Computed values

Formula; Symmetry; System; Theory; Remark; Result
Ti4FeS4; I4/m, tetragonal; -; PET-OMat-S (machine-learned potential); -; bulk modulus B0 109 GPa
Hf3PdAg2; P4/mmm, tetragonal; -; r2SCAN; -; ρλ along the c-axis 13.17 10⁻¹⁶ Ω m²
ordered Cd0.25Hg0.75S0.75Te0.25; R3m, rhombohedral; -; PET-MAD-S 1.6 (machine-learned potential); -; volume 28 Å3/atom
TaRh2Al; P4/mmm, tetragonal; same cell size and shape as WRh2Al; HSE06; without LO-TO splitting; highest optical phonon frequency at Γ 367 cm-1
K2BiF6; P-3m1, trigonal; -; SevenNet-0 (machine-learned potential); -; "Voigt–Reuss–Hill shear modulus 9.37 GPa; Young's modulus (Voigt–Reuss–Hill average) 24.34 GPa; c11 37.85 GPa; c12 12.81 GPa; c13 13.20 GPa; c33 28.84 GPa"
LaY3; P-6m2; -; HSEsol; -; calculated energy gap 0.0 eV
InBiO4; Cmcm, orthorhombic; -; r2SCAN; -; minimum optical phonon frequency ω_min at the Γ point (imaginary modes negative) 56.99 cm-1
MoPtNi2; I4/mmm, tetragonal; -; SevenNet-0 (machine-learned potential); doubtful: it relaxed to a cell whose proportions differ from the given one's by over 8%; E_form -0.3 eV atom⁻¹
AgCuSi; F-43m, cubic; -; PBEsol; -; bulk modulus B0 117 GPa
MgB2GeN4; I-42m; at 16 GPa; PBEsol+D3(BJ)-ATM; -; total (electronic + ionic) dielectric constant 10
Ti4Zn; I4/mmm, tetragonal; -2.4% isotropic strain within the (100) plane; r2SCAN; -; minimum optical phonon frequency ω_min at the Γ point (imaginary modes negative) 123.7 cm-1
Be6ZnS2Se5; R3m, rhombohedral; -; PBEsol; -; Debye temperature ΘD from the average sound velocity 452.2 K